DFT results

| formula | case | functional | remark | activation energy with respect to the adsorbed reactant [eV] | TS energy vs. separated reactants [eV] | E_b,rev referenced to the adsorbed products [eV] | overall kinetic barrier for reaction and desorption (largest cumulative climb between any state and a later one) [eV] |
|---|---|---|---|---|---|---|---|
| otherwise clean GaAs(110) | reaction H2(g) + CH3* → H* + CH4(g) (exchange with a surface group; the molecule's H atom bonds to the surface group's C atom, and the rest of the molecule stays on the surface) at a surface Ga atom, a neighbouring As bears H, 1.35 nm² cell | HSE06-D3(BJ)//r²SCAN+rVV10 | not checked against measurements | 1.43 | 1.31 | 1.56 | 1.43 |